Simulation summary

LAK on r2SCAN geometries predicts that an O atom (bonded to 1 In and 2 Ga; 3.72 Å from the defect) at an O vacancy (charge +2; the missing O was bonded to 1 In, 1 Ga and 1 Zn; nearest metals Zn at 2.3 Å, In at 3.3 Å, Ga at 3.3 Å and In at 3.6 Å) in amorphous InGaZnO4 of low density (4.75 g/cm³) (remark: such values missed their lab check; a learned potential made the glass) has a ¹⁷O quadrupole coupling constant (C_Q) of 4.98 MHz.